Calculated properties

At the HSE level, the (C_i + S_C) complex in carbon (space group Fd-3m) (most stable geometry for each charge state) shows a P_min (q = +1, EF at VBM), lowest principal value of the elastic dipole tensor Pij (P > 0 for expansion) of 25.4 eV, an intermediate principal component of the defect elastic dipole in charge state +1, Fermi energy at the valence-band maximum, positive for a defect that expands the host of 44.4 eV and a highest elastic dipole principal value for the defect with charge +1, Fermi level at the top of the valence band (expansion positive) of 75.4 eV.